When Rb2GeBr4 [Pnma] is calculated with r²SCAN, the hole self-trapping energy is 1.00 eV and the depth of the self-trapped hole's level is 2.36 eV.

We ran r²SCAN on TiTaNbMo2Tc2 [#62] and found that its net moment is 0.00 μB/atom.

We ran r²SCAN on the (001) surface plane of silicon(IV) selenide [#14] and found that its surface energy is 0.02 J/m2.

We ran r²SCAN on TaPt2 [#62] and found that its density is 19.84 g/cm³, its energy above competing phases is 145 meV/atom, its cohesive energy is 7.11 eV/atom and its states at Fermi level is 0.63 per eV per atom.

When KSiTe2 [#114] is calculated with r2SCAN+rVV10, the theoretical least direct gap is 1.94 eV.

We ran r2SCAN+U on Ca2Fe10O17 [P321] and found that its net moment is 0.00 μB/atom.

We ran r²SCAN on the (001) surface plane of Ru5Al7Si [#107] and found that its surface energy is 1.56 J/m2.

When CdInAsTe [#31] is calculated with HSE06, the theoretical band gap is 0.74 eV.

We ran r²SCAN on Li2CaMgAl2N4 [#7] and found that its bulk modulus is 113 GPa.

We ran HSE06 on CaWN2 [#194] and found that its theoretical least direct gap is 1.67 eV and its theoretical band gap with spin-orbit coupling is 0.68 eV.

When antimony substituting for tellurium in In7Te10 [#155] is calculated with the study of a defect (r2SCAN+rVV10, against HSE06's band edges), the defect's formation energy in mid-gap, under the growth that favours it is 0.61 eV.

We ran HSE06 on Rb3Li2CuSb2 [#166] and found that its theoretical least direct gap is 2.09 eV and its theoretical band gap with spin-orbit coupling is 1.49 eV.

When NaGe10MoTe8Se4 [#156] is calculated with r2SCAN+rVV10, the volume is 25.5 Å³/atom.

When Mg23ZnSb4As4N8 [#38] (carriers: holes) is calculated with HSE06, the hole mass in HSE06, in the lightest direction is 0.33 mₑ, the hole mass in HSE06, in the heaviest direction is 0.56 mₑ, the assured density-of-states mass of the holes in HSE06 is 0.51 mₑ, the complexity factor of the holes in HSE06 is 1.2, the assured complexity factor of the holes in HSE06 is 1.2 and the least vertical distance from the holes' band to the next, near its edge, in HSE06 is 0.03 eV.

We ran r²SCAN on Li2ScHfN3 [#10] and found that its bulk modulus is 159 GPa.

When Ba2CdAs2 [Ibam] is calculated with r²SCAN, the energy of formation is -1.12 eV/atom.

We ran r²SCAN on GaAlSiS4 [I222] and found that its volume is 23.9 Å³/atom.

We ran r2SCAN+rVV10 on the (041) surface plane of Pb2InTe2Br [#63] and found that its surface energy is 0.28 J/m2.

When the (0001) surface of Ce2Y2UO10 [R-3m] is calculated with r²SCAN, the surface energy is 0.87 J/m2.

We ran r²SCAN on the (411) surface plane of Sc4Ge3 [#220] and found that its surface energy is 1.55 J/m2.

We ran r²SCAN on CuBe [#221] and found that its energy of formation is -0.12 eV/atom.

We ran r²SCAN on Ti6Si8TeS [#44] and found that its density is 4.46 g/cm³, its cohesive energy is 5.12 eV/atom and its states at Fermi level is 0.312 per eV per atom.

We ran r²SCAN on LaRuAl4Si2 [#123] and found that its net moment is 0.00 μB/atom.

When CsRbCa2HfNb2O10 [P21] is calculated with r²SCAN, the volume is 14.7 Å³/atom.